DFT results

compound, symmetry, case, functional, remark, result, experimental value
Li2HgSiTe4, I-42m, temperature: 300, "Boltzmann equation in PET-MAD, on a structure that the potential relaxed and DFT didn't", -, "average lattice thermal conductivity at 300 K from the Boltzmann transport equation with a machine-learned potential 2.18 W/(m·K); lattice thermal conductivity along the most conductive direction at 300 K from the Boltzmann transport equation with a machine-learned potential 2.37 W/(m·K); κL along the lowest-κ direction at 300 K (MLIP, BTE) 1.78 W/(m·K); max-to-min anisotropy ratio of the phonon thermal conductivity at 300 K from BTE calculations with a machine-learned force field 1.33; directionally averaged lattice thermal conductivity κL of the isotopically pure crystal at 300 K from the phonon BTE with an ML potential 2.21 W/(m·K); average phonon broadening relative to mode frequency at 300 K from the BTE with a machine-learning force field 1.82 %", -
YSAG (yttrium scandium aluminum garnet), -, temperature: 300, "Boltzmann equation in PET-MAD, on a structure that the potential relaxed and DFT didn't", -, "average lattice thermal conductivity at 300 K from the Boltzmann transport equation with a machine-learned potential 6.84 W/(m·K); lattice thermal conductivity along the most conductive direction at 300 K from the Boltzmann transport equation with a machine-learned potential 6.84 W/(m·K); κL along the lowest-κ direction at 300 K (MLIP, BTE) 6.84 W/(m·K); max-to-min anisotropy ratio of the phonon thermal conductivity at 300 K from BTE calculations with a machine-learned force field 1.00; directionally averaged lattice thermal conductivity κL of the isotopically pure crystal at 300 K from the phonon BTE with an ML potential 6.84 W/(m·K); average phonon broadening relative to mode frequency at 300 K from the BTE with a machine-learning force field 1.42 %", "thermal conductivity 8.5 W/(m K) (garnet, 298 K, undoped)"
Cu3Ta2O8, P-1, temperature: 300, "Boltzmann equation in PET-OMat, on a structure that the potential relaxed and DFT didn't", without scattering by spins, "average lattice thermal conductivity at 300 K from the Boltzmann transport equation with a machine-learned potential 5.07 W/(m·K); lattice thermal conductivity along the most conductive direction at 300 K from the Boltzmann transport equation with a machine-learned potential 6.70 W/(m·K); κL along the lowest-κ direction at 300 K (MLIP, BTE) 2.58 W/(m·K); max-to-min anisotropy ratio of the phonon thermal conductivity at 300 K from BTE calculations with a machine-learned force field 2.60; directionally averaged lattice thermal conductivity κL of the isotopically pure crystal at 300 K from the phonon BTE with an ML potential 5.08 W/(m·K); lattice thermal conductivity κa at 300 K (Boltzmann transport, ML potential) 6.00 W/(m·K)", -
CaTa3Ir2PtCuSn4, R3m, temperature: 300, "Boltzmann equation in PET-MAD, on a structure that the potential relaxed and DFT didn't", -, "average lattice thermal conductivity at 300 K from the Boltzmann transport equation with a machine-learned potential 5.04 W/(m·K); lattice thermal conductivity along the most conductive direction at 300 K from the Boltzmann transport equation with a machine-learned potential 6.34 W/(m·K); κL along the lowest-κ direction at 300 K (MLIP, BTE) 2.44 W/(m·K); max-to-min anisotropy ratio of the phonon thermal conductivity at 300 K from BTE calculations with a machine-learned force field 2.59; directionally averaged lattice thermal conductivity κL of the isotopically pure crystal at 300 K from the phonon BTE with an ML potential 5.09 W/(m·K); average phonon broadening relative to mode frequency at 300 K from the BTE with a machine-learning force field 0.75 %", -
ordered MgTe0.5Se0.5, P-4m2, temperature: 300, "Boltzmann equation in PET-MAD, on a structure that the potential relaxed and DFT didn't", -, "average lattice thermal conductivity at 300 K from the Boltzmann transport equation with a machine-learned potential 14.72 W/(m·K); lattice thermal conductivity along the most conductive direction at 300 K from the Boltzmann transport equation with a machine-learned potential 15.47 W/(m·K); κL along the lowest-κ direction at 300 K (MLIP, BTE) 13.21 W/(m·K); max-to-min anisotropy ratio of the phonon thermal conductivity at 300 K from BTE calculations with a machine-learned force field 1.17; directionally averaged lattice thermal conductivity κL of the isotopically pure crystal at 300 K from the phonon BTE with an ML potential 15.74 W/(m·K); average phonon broadening relative to mode frequency at 300 K from the BTE with a machine-learning force field 0.61 %", -
LiCu2VS4, P-42m, temperature: 300, "Boltzmann equation in PET-MAD, on a structure that the potential relaxed and DFT didn't", -, "average lattice thermal conductivity at 300 K from the Boltzmann transport equation with a machine-learned potential 7.94 W/(m·K); lattice thermal conductivity along the most conductive direction at 300 K from the Boltzmann transport equation with a machine-learned potential 10.19 W/(m·K); κL along the lowest-κ direction at 300 K (MLIP, BTE) 3.45 W/(m·K); max-to-min anisotropy ratio of the phonon thermal conductivity at 300 K from BTE calculations with a machine-learned force field 2.95; directionally averaged lattice thermal conductivity κL of the isotopically pure crystal at 300 K from the phonon BTE with an ML potential 8.01 W/(m·K); average phonon broadening relative to mode frequency at 300 K from the BTE with a machine-learning force field 1.98 %", -
Cs3LiAg2Si3Te9, P213, temperature: 300, "Boltzmann equation in PET-MAD, on a structure that the potential relaxed and DFT didn't", -, "average lattice thermal conductivity at 300 K from the Boltzmann transport equation with a machine-learned potential 0.16 W/(m·K); lattice thermal conductivity along the most conductive direction at 300 K from the Boltzmann transport equation with a machine-learned potential 0.16 W/(m·K); κL along the lowest-κ direction at 300 K (MLIP, BTE) 0.16 W/(m·K); max-to-min anisotropy ratio of the phonon thermal conductivity at 300 K from BTE calculations with a machine-learned force field 1.00; directionally averaged lattice thermal conductivity κL of the isotopically pure crystal at 300 K from the phonon BTE with an ML potential 0.16 W/(m·K); average phonon broadening relative to mode frequency at 300 K from the BTE with a machine-learning force field 6.02 %", -
LiFe4InO8, F-43m, "temperature: 300, grain: 50", "Boltzmann equation in PET-OMat, on a structure that the potential relaxed and DFT didn't", -, "average lattice thermal conductivity at 300 K from the Boltzmann transport equation with a machine-learned potential 11.08 W/(m·K); lattice thermal conductivity along the most conductive direction at 300 K from the Boltzmann transport equation with a machine-learned potential 11.08 W/(m·K); κL along the lowest-κ direction at 300 K (MLIP, BTE) 11.08 W/(m·K); max-to-min anisotropy ratio of the phonon thermal conductivity at 300 K from BTE calculations with a machine-learned force field 1.00; directionally averaged lattice thermal conductivity κL of the isotopically pure crystal at 300 K from the phonon BTE with an ML potential 11.12 W/(m·K); average phonon broadening relative to mode frequency at 300 K from the BTE with a machine-learning force field 1.70 %", -
TlBaLaSc2Se2S4, Cc, temperature: 300, "Boltzmann equation in PET-MAD, on a structure that the potential relaxed and DFT didn't", -, "average lattice thermal conductivity at 300 K from the Boltzmann transport equation with a machine-learned potential 0.50 W/(m·K); lattice thermal conductivity along the most conductive direction at 300 K from the Boltzmann transport equation with a machine-learned potential 0.70 W/(m·K); κL along the lowest-κ direction at 300 K (MLIP, BTE) 0.37 W/(m·K); max-to-min anisotropy ratio of the phonon thermal conductivity at 300 K from BTE calculations with a machine-learned force field 1.90; directionally averaged lattice thermal conductivity κL of the isotopically pure crystal at 300 K from the phonon BTE with an ML potential 0.50 W/(m·K); average phonon broadening relative to mode frequency at 300 K from the BTE with a machine-learning force field 6.35 %", -
LaCuO2, R-3m, "temperature: 300, grain: 50", "Boltzmann equation in PET-MAD, on a structure that the potential relaxed and DFT didn't", -, "average lattice thermal conductivity at 300 K from the Boltzmann transport equation with a machine-learned potential 14.84 W/(m·K); lattice thermal conductivity along the most conductive direction at 300 K from the Boltzmann transport equation with a machine-learned potential 16.28 W/(m·K); κL along the lowest-κ direction at 300 K (MLIP, BTE) 14.12 W/(m·K); max-to-min anisotropy ratio of the phonon thermal conductivity at 300 K from BTE calculations with a machine-learned force field 1.15; directionally averaged lattice thermal conductivity κL of the isotopically pure crystal at 300 K from the phonon BTE with an ML potential 14.89 W/(m·K); average phonon broadening relative to mode frequency at 300 K from the BTE with a machine-learning force field 2.63 %", -
La2Se3O10, C2/c, temperature: 300, "Boltzmann equation in PET-MAD, on a structure that the potential relaxed and DFT didn't", -, "average lattice thermal conductivity at 300 K from the Boltzmann transport equation with a machine-learned potential 1.47 W/(m·K); lattice thermal conductivity along the most conductive direction at 300 K from the Boltzmann transport equation with a machine-learned potential 1.58 W/(m·K); κL along the lowest-κ direction at 300 K (MLIP, BTE) 1.37 W/(m·K); max-to-min anisotropy ratio of the phonon thermal conductivity at 300 K from BTE calculations with a machine-learned force field 1.15; directionally averaged lattice thermal conductivity κL of the isotopically pure crystal at 300 K from the phonon BTE with an ML potential 1.48 W/(m·K); average phonon broadening relative to mode frequency at 300 K from the BTE with a machine-learning force field 3.16 %", -
Ba2Sr2AlAsO8, Pc, temperature: 300, "Boltzmann equation in PET-MAD, on a structure that the potential relaxed and DFT didn't", -, "average lattice thermal conductivity at 300 K from the Boltzmann transport equation with a machine-learned potential 0.88 W/(m·K); lattice thermal conductivity along the most conductive direction at 300 K from the Boltzmann transport equation with a machine-learned potential 0.97 W/(m·K); κL along the lowest-κ direction at 300 K (MLIP, BTE) 0.78 W/(m·K); max-to-min anisotropy ratio of the phonon thermal conductivity at 300 K from BTE calculations with a machine-learned force field 1.25; directionally averaged lattice thermal conductivity κL of the isotopically pure crystal at 300 K from the phonon BTE with an ML potential 0.88 W/(m·K); average phonon broadening relative to mode frequency at 300 K from the BTE with a machine-learning force field 5.18 %", -
BaSr4MgSiTe4, P4/nmm, temperature: 300, "Boltzmann equation in PET-MAD, on a structure that the potential relaxed and DFT didn't", -, "average lattice thermal conductivity at 300 K from the Boltzmann transport equation with a machine-learned potential 4.75 W/(m·K); lattice thermal conductivity along the most conductive direction at 300 K from the Boltzmann transport equation with a machine-learned potential 6.22 W/(m·K); κL along the lowest-κ direction at 300 K (MLIP, BTE) 1.79 W/(m·K); max-to-min anisotropy ratio of the phonon thermal conductivity at 300 K from BTE calculations with a machine-learned force field 3.48; directionally averaged lattice thermal conductivity κL of the isotopically pure crystal at 300 K from the phonon BTE with an ML potential 4.85 W/(m·K); average phonon broadening relative to mode frequency at 300 K from the BTE with a machine-learning force field 1.23 %", -
CrTaSiO6, P-31c, temperature: 300, "Boltzmann equation in PET-OMat, on a structure that the potential relaxed and DFT didn't", -, "average lattice thermal conductivity at 300 K from the Boltzmann transport equation with a machine-learned potential 18.66 W/(m·K); lattice thermal conductivity along the most conductive direction at 300 K from the Boltzmann transport equation with a machine-learned potential 18.91 W/(m·K); κL along the lowest-κ direction at 300 K (MLIP, BTE) 18.53 W/(m·K); max-to-min anisotropy ratio of the phonon thermal conductivity at 300 K from BTE calculations with a machine-learned force field 1.02; directionally averaged lattice thermal conductivity κL of the isotopically pure crystal at 300 K from the phonon BTE with an ML potential 18.73 W/(m·K); average phonon broadening relative to mode frequency at 300 K from the BTE with a machine-learning force field 0.83 %", -
Fe2TiSn, Fm-3m, temperature: 300, "Boltzmann equation in PET-MAD, on a structure that the potential relaxed and DFT didn't", -, "average lattice thermal conductivity at 300 K from the Boltzmann transport equation with a machine-learned potential 25.01 W/(m·K); lattice thermal conductivity along the most conductive direction at 300 K from the Boltzmann transport equation with a machine-learned potential 25.01 W/(m·K); κL along the lowest-κ direction at 300 K (MLIP, BTE) 25.01 W/(m·K); max-to-min anisotropy ratio of the phonon thermal conductivity at 300 K from BTE calculations with a machine-learned force field 1.00; directionally averaged lattice thermal conductivity κL of the isotopically pure crystal at 300 K from the phonon BTE with an ML potential 28.02 W/(m·K); average phonon broadening relative to mode frequency at 300 K from the BTE with a machine-learning force field 0.30 %", -
Zn2NI, Pbca, temperature: 300, "Boltzmann equation in PET-MAD, on a structure that the potential relaxed and DFT didn't", -, "average lattice thermal conductivity at 300 K from the Boltzmann transport equation with a machine-learned potential 1.29 W/(m·K); lattice thermal conductivity along the most conductive direction at 300 K from the Boltzmann transport equation with a machine-learned potential 1.47 W/(m·K); κL along the lowest-κ direction at 300 K (MLIP, BTE) 1.18 W/(m·K); max-to-min anisotropy ratio of the phonon thermal conductivity at 300 K from BTE calculations with a machine-learned force field 1.24; directionally averaged lattice thermal conductivity κL of the isotopically pure crystal at 300 K from the phonon BTE with an ML potential 1.39 W/(m·K); average phonon broadening relative to mode frequency at 300 K from the BTE with a machine-learning force field 7.22 %", -
LuBO3, R-3c, "temperature: 300, grain: 20", "Boltzmann equation in PET-MAD, on a structure that the potential relaxed and DFT didn't", -, "average lattice thermal conductivity at 300 K from the Boltzmann transport equation with a machine-learned potential 7.21 W/(m·K); lattice thermal conductivity along the most conductive direction at 300 K from the Boltzmann transport equation with a machine-learned potential 7.91 W/(m·K); κL along the lowest-κ direction at 300 K (MLIP, BTE) 6.85 W/(m·K); max-to-min anisotropy ratio of the phonon thermal conductivity at 300 K from BTE calculations with a machine-learned force field 1.16; directionally averaged lattice thermal conductivity κL of the isotopically pure crystal at 300 K from the phonon BTE with an ML potential 7.28 W/(m·K); average phonon broadening relative to mode frequency at 300 K from the BTE with a machine-learning force field 1.80 %", -
TlCuCd2Sb2Se6, I-42m, temperature: 300, "Boltzmann equation in PET-MAD, on a structure that the potential relaxed and DFT didn't", -, "average lattice thermal conductivity at 300 K from the Boltzmann transport equation with a machine-learned potential 0.34 W/(m·K); lattice thermal conductivity along the most conductive direction at 300 K from the Boltzmann transport equation with a machine-learned potential 0.36 W/(m·K); κL along the lowest-κ direction at 300 K (MLIP, BTE) 0.33 W/(m·K); max-to-min anisotropy ratio of the phonon thermal conductivity at 300 K from BTE calculations with a machine-learned force field 1.10; directionally averaged lattice thermal conductivity κL of the isotopically pure crystal at 300 K from the phonon BTE with an ML potential 0.34 W/(m·K); average phonon broadening relative to mode frequency at 300 K from the BTE with a machine-learning force field 4.27 %", -
Rh3SbS6, P-31c, temperature: 300, "Boltzmann equation in PET-MAD, on a structure that the potential relaxed and DFT didn't", -, "average lattice thermal conductivity at 300 K from the Boltzmann transport equation with a machine-learned potential 4.91 W/(m·K); lattice thermal conductivity along the most conductive direction at 300 K from the Boltzmann transport equation with a machine-learned potential 6.55 W/(m·K); κL along the lowest-κ direction at 300 K (MLIP, BTE) 1.62 W/(m·K); max-to-min anisotropy ratio of the phonon thermal conductivity at 300 K from BTE calculations with a machine-learned force field 4.04; directionally averaged lattice thermal conductivity κL of the isotopically pure crystal at 300 K from the phonon BTE with an ML potential 4.93 W/(m·K); average phonon broadening relative to mode frequency at 300 K from the BTE with a machine-learning force field 1.30 %", -
CsCdGaTe3, C2/c, temperature: 300, "Boltzmann equation in PET-MAD, on a structure that the potential relaxed and DFT didn't", -, "average lattice thermal conductivity at 300 K from the Boltzmann transport equation with a machine-learned potential 0.48 W/(m·K); lattice thermal conductivity along the most conductive direction at 300 K from the Boltzmann transport equation with a machine-learned potential 0.58 W/(m·K); κL along the lowest-κ direction at 300 K (MLIP, BTE) 0.28 W/(m·K); max-to-min anisotropy ratio of the phonon thermal conductivity at 300 K from BTE calculations with a machine-learned force field 2.07; directionally averaged lattice thermal conductivity κL of the isotopically pure crystal at 300 K from the phonon BTE with an ML potential 0.49 W/(m·K); average phonon broadening relative to mode frequency at 300 K from the BTE with a machine-learning force field 3.31 %", -
CsAlTiSiO6, I41/a, temperature: 300, "Boltzmann equation in PET-MAD, on a structure that the potential relaxed and DFT didn't", -, "average lattice thermal conductivity at 300 K from the Boltzmann transport equation with a machine-learned potential 1.10 W/(m·K); lattice thermal conductivity along the most conductive direction at 300 K from the Boltzmann transport equation with a machine-learned potential 1.12 W/(m·K); κL along the lowest-κ direction at 300 K (MLIP, BTE) 1.09 W/(m·K); max-to-min anisotropy ratio of the phonon thermal conductivity at 300 K from BTE calculations with a machine-learned force field 1.02; directionally averaged lattice thermal conductivity κL of the isotopically pure crystal at 300 K from the phonon BTE with an ML potential 1.10 W/(m·K); average phonon broadening relative to mode frequency at 300 K from the BTE with a machine-learning force field 7.37 %", -
KNa2Ba4Os2H15, P-3m1, temperature: 300, "Boltzmann equation in PET-MAD, on a structure that the potential relaxed and DFT didn't", -, "average lattice thermal conductivity at 300 K from the Boltzmann transport equation with a machine-learned potential 2.79 W/(m·K); lattice thermal conductivity along the most conductive direction at 300 K from the Boltzmann transport equation with a machine-learned potential 3.28 W/(m·K); κL along the lowest-κ direction at 300 K (MLIP, BTE) 1.80 W/(m·K); max-to-min anisotropy ratio of the phonon thermal conductivity at 300 K from BTE calculations with a machine-learned force field 1.82; directionally averaged lattice thermal conductivity κL of the isotopically pure crystal at 300 K from the phonon BTE with an ML potential 2.82 W/(m·K); average phonon broadening relative to mode frequency at 300 K from the BTE with a machine-learning force field 4.74 %", -
RuRh2Si4, I41/a, temperature: 300, "Boltzmann equation in PET-MAD, on a structure that the potential relaxed and DFT didn't", -, "average lattice thermal conductivity at 300 K from the Boltzmann transport equation with a machine-learned potential 9.27 W/(m·K); lattice thermal conductivity along the most conductive direction at 300 K from the Boltzmann transport equation with a machine-learned potential 9.74 W/(m·K); κL along the lowest-κ direction at 300 K (MLIP, BTE) 9.04 W/(m·K); max-to-min anisotropy ratio of the phonon thermal conductivity at 300 K from BTE calculations with a machine-learned force field 1.08; directionally averaged lattice thermal conductivity κL of the isotopically pure crystal at 300 K from the phonon BTE with an ML potential 9.35 W/(m·K); average phonon broadening relative to mode frequency at 300 K from the BTE with a machine-learning force field 1.20 %", -
Ru3Sn4Sb3, Im-3m, "temperature: 300, grain: 50", "Boltzmann equation in PET-MAD, on a structure that the potential relaxed and DFT didn't", -, "average lattice thermal conductivity at 300 K from the Boltzmann transport equation with a machine-learned potential 3.20 W/(m·K); lattice thermal conductivity along the most conductive direction at 300 K from the Boltzmann transport equation with a machine-learned potential 3.20 W/(m·K); κL along the lowest-κ direction at 300 K (MLIP, BTE) 3.20 W/(m·K); max-to-min anisotropy ratio of the phonon thermal conductivity at 300 K from BTE calculations with a machine-learned force field 1.00; directionally averaged lattice thermal conductivity κL of the isotopically pure crystal at 300 K from the phonon BTE with an ML potential 3.22 W/(m·K); average phonon broadening relative to mode frequency at 300 K from the BTE with a machine-learning force field 2.16 %", -
BeZn3Ge2AsP3Se2, Pmm2, temperature: 300, "Boltzmann equation in PET-MAD, on a structure that the potential relaxed and DFT didn't", -, "average lattice thermal conductivity at 300 K from the Boltzmann transport equation with a machine-learned potential 22.48 W/(m·K); lattice thermal conductivity along the most conductive direction at 300 K from the Boltzmann transport equation with a machine-learned potential 26.39 W/(m·K); κL along the lowest-κ direction at 300 K (MLIP, BTE) 14.92 W/(m·K); max-to-min anisotropy ratio of the phonon thermal conductivity at 300 K from BTE calculations with a machine-learned force field 1.77; directionally averaged lattice thermal conductivity κL of the isotopically pure crystal at 300 K from the phonon BTE with an ML potential 24.25 W/(m·K); average phonon broadening relative to mode frequency at 300 K from the BTE with a machine-learning force field 0.68 %", -
AcTeS, P21/c, temperature: 300, "Boltzmann equation in PET-MAD, on a structure that the potential relaxed and DFT didn't", -, "average lattice thermal conductivity at 300 K from the Boltzmann transport equation with a machine-learned potential 1.75 W/(m·K); lattice thermal conductivity along the most conductive direction at 300 K from the Boltzmann transport equation with a machine-learned potential 2.06 W/(m·K); κL along the lowest-κ direction at 300 K (MLIP, BTE) 1.44 W/(m·K); max-to-min anisotropy ratio of the phonon thermal conductivity at 300 K from BTE calculations with a machine-learned force field 1.43; directionally averaged lattice thermal conductivity κL of the isotopically pure crystal at 300 K from the phonon BTE with an ML potential 1.76 W/(m·K); average phonon broadening relative to mode frequency at 300 K from the BTE with a machine-learning force field 2.34 %", -
CuAuWTe4, P-42c, temperature: 300, "Boltzmann equation in PET-MAD, on a structure that the potential relaxed and DFT didn't", -, "average lattice thermal conductivity at 300 K from the Boltzmann transport equation with a machine-learned potential 1.28 W/(m·K); lattice thermal conductivity along the most conductive direction at 300 K from the Boltzmann transport equation with a machine-learned potential 1.73 W/(m·K); κL along the lowest-κ direction at 300 K (MLIP, BTE) 1.06 W/(m·K); max-to-min anisotropy ratio of the phonon thermal conductivity at 300 K from BTE calculations with a machine-learned force field 1.64; directionally averaged lattice thermal conductivity κL of the isotopically pure crystal at 300 K from the phonon BTE with an ML potential 1.29 W/(m·K); average phonon broadening relative to mode frequency at 300 K from the BTE with a machine-learning force field 2.73 %", -
ScGaO3, C2/m, "temperature: 300, grain: 20", "Boltzmann equation in PET-MAD, on a structure that the potential relaxed and DFT didn't", -, "average lattice thermal conductivity at 300 K from the Boltzmann transport equation with a machine-learned potential 19.54 W/(m·K); lattice thermal conductivity along the most conductive direction at 300 K from the Boltzmann transport equation with a machine-learned potential 28.71 W/(m·K); κL along the lowest-κ direction at 300 K (MLIP, BTE) 13.40 W/(m·K); max-to-min anisotropy ratio of the phonon thermal conductivity at 300 K from BTE calculations with a machine-learned force field 2.14; directionally averaged lattice thermal conductivity κL of the isotopically pure crystal at 300 K from the phonon BTE with an ML potential 19.72 W/(m·K); average phonon broadening relative to mode frequency at 300 K from the BTE with a machine-learning force field 1.07 %", -
MgNiMnO4, Imma, temperature: 300, "Boltzmann equation in PET-OMat, on a structure that the potential relaxed and DFT didn't", -, "average lattice thermal conductivity at 300 K from the Boltzmann transport equation with a machine-learned potential 11.18 W/(m·K); lattice thermal conductivity along the most conductive direction at 300 K from the Boltzmann transport equation with a machine-learned potential 14.52 W/(m·K); κL along the lowest-κ direction at 300 K (MLIP, BTE) 9.35 W/(m·K); max-to-min anisotropy ratio of the phonon thermal conductivity at 300 K from BTE calculations with a machine-learned force field 1.55; directionally averaged lattice thermal conductivity κL of the isotopically pure crystal at 300 K from the phonon BTE with an ML potential 11.38 W/(m·K); average phonon broadening relative to mode frequency at 300 K from the BTE with a machine-learning force field 1.51 %", -
Cs2SnBi2, Ibam, temperature: 300, "Boltzmann equation in PET-MAD, on a structure that the potential relaxed and DFT didn't", -, "average lattice thermal conductivity at 300 K from the Boltzmann transport equation with a machine-learned potential 0.52 W/(m·K); lattice thermal conductivity along the most conductive direction at 300 K from the Boltzmann transport equation with a machine-learned potential 0.87 W/(m·K); κL along the lowest-κ direction at 300 K (MLIP, BTE) 0.29 W/(m·K); max-to-min anisotropy ratio of the phonon thermal conductivity at 300 K from BTE calculations with a machine-learned force field 3.03; directionally averaged lattice thermal conductivity κL of the isotopically pure crystal at 300 K from the phonon BTE with an ML potential 0.53 W/(m·K); average phonon broadening relative to mode frequency at 300 K from the BTE with a machine-learning force field 2.83 %", -
CdAlSbTe, R3m, temperature: 300, "Boltzmann equation in PET-MAD, on a structure that the potential relaxed and DFT didn't", -, "average lattice thermal conductivity at 300 K from the Boltzmann transport equation with a machine-learned potential 8.34 W/(m·K); lattice thermal conductivity along the most conductive direction at 300 K from the Boltzmann transport equation with a machine-learned potential 9.18 W/(m·K); κL along the lowest-κ direction at 300 K (MLIP, BTE) 6.66 W/(m·K); max-to-min anisotropy ratio of the phonon thermal conductivity at 300 K from BTE calculations with a machine-learned force field 1.38; directionally averaged lattice thermal conductivity κL of the isotopically pure crystal at 300 K from the phonon BTE with an ML potential 8.50 W/(m·K); average phonon broadening relative to mode frequency at 300 K from the BTE with a machine-learning force field 0.90 %", -
Zn3WN4, P-43m, temperature: 300, "Boltzmann equation in PET-MAD, on a structure that the potential relaxed and DFT didn't", -, "average lattice thermal conductivity at 300 K from the Boltzmann transport equation with a machine-learned potential 52.38 W/(m·K); lattice thermal conductivity along the most conductive direction at 300 K from the Boltzmann transport equation with a machine-learned potential 52.38 W/(m·K); κL along the lowest-κ direction at 300 K (MLIP, BTE) 52.38 W/(m·K); max-to-min anisotropy ratio of the phonon thermal conductivity at 300 K from BTE calculations with a machine-learned force field 1.00; directionally averaged lattice thermal conductivity κL of the isotopically pure crystal at 300 K from the phonon BTE with an ML potential 62.00 W/(m·K); average phonon broadening relative to mode frequency at 300 K from the BTE with a machine-learning force field 0.44 %", -